Simulation summary

## Ni(001)/polar orthorhombic hafnia-type HfO2(100)
r2SCAN+rVV10 results
vertical distance across the interface: 1.53 Å

## Cu(111)/AlF3(10−10)
r2SCAN+rVV10 results
vertical distance across the interface: 2.52 Å

## Ir(111)/YF3(010)
r2SCAN+rVV10 results
vertical distance across the interface: 2.78 Å

## Sb(0001) on YOF(0001) (rhombohedral oxyfluoride structure)
r2SCAN+rVV10 results
vertical distance across the interface: 3.06 Å

## Hf(0001)/polar orthorhombic hafnia-type HfO2(210)
r2SCAN+rVV10 results
vertical distance across the interface: 1.40 Å

## Ru(0001) on YTaO4(010) (M′-fergusonite structure)
r2SCAN+rVV10 results
vertical distance across the interface: 2.09 Å

## Cu(001)/tetragonal zirconia-type HfO2(101)
r2SCAN+rVV10 results
vertical distance across the interface: 1.71 Å

## Ni(111)/LaAlO3(10−10)
r2SCAN+rVV10 results
vertical distance across the interface: 1.29 Å